DFT results

- LaSb (11-20) [P6_3/mmc]: r2SCAN+rVV10 specific surface energy 0.62 J/m²
- C53O (111) [F-43m]: r2SCAN (remark: may be polar) specific surface energy 4.79 J/m²